First-principles data

Calculations on carbon ditelluride in No. 72 (started as C2/c) with rVV10 yield a ΔE (vs. Ibam phase) of 3.290 meV/atom.